DFT results

1. benzaldehyde adsorbed on bare W(110), not dissociated, surface concentration 0.88E14 cm-2: r2SCAN+rVV10 shortest bond from adsorbate C to surface W 2.18 Å, shortest bond from adsorbate O to surface W 1.97 Å, largest change in C-O bond length on adsorption 0.166 Å, largest change in C-C bond length on adsorption 0.076 Å, largest change in C-H bond length on adsorption 0.024 Å